Sn2GeS2Se3Te, freestanding sheet
functional: PBE
remark: doubtful
density of states within about 0.4 eV of the Fermi level: 0.184 states/eV per atom

lanthanum ferrite (R-3c), Cd-for-La substitution (Cd_La), 12.5% Cd-doped
functional: PBE
density of states within about 0.4 eV of the Fermi level: 0.482 states/eV per atom
spin polarisation near the Fermi level: -60.44 %
net spin moment of the cell: 24.68 μB
largest spin moment on one atom: 2.978 μB

CoCu3 (Cmcm), Au-for-Cu substitution (Au_Cu) (next to 2 Co and 10 Cu), 16.7% Au-doped
functional: r²SCAN
density of states within about 0.4 eV of the Fermi level: 0.557 states/eV per atom
spin polarisation near the Fermi level: -53.63 %
net spin moment of the cell: 3.804 μB
largest spin moment on one atom: 1.953 μB

Sn4SiGe5 (Imm2)
functional: PBE
density of states within about 0.4 eV of the Fermi level: 0.120 states/eV per atom